Experiment gives BeS (F-43m) a band gap of 5.5 eV. When B3 beryllium sulfide is calculated with HSE06@PBE, the calculated Eg is 4.1 eV.
We ran PW91 on HfSiC2 (P-4m2) (+0.75% biaxial strain in the (001) plane) and found that its calculated Eg is 0.0 eV.
When tetragonal IrPtAg2 intermetallic (P4/mmm, No. 123) is calculated with PBEsol, the calculated Eg is 0.0 eV.
Experiment gives unstrained GaSb (sphalerite, F-43m) a band gap of 0.72 eV (at Γ). When gallium antimonide (+2% biaxial strain in the (110) plane, other dimensions held) is calculated with PBE+SOC, the calculated Eg is 0.0 eV.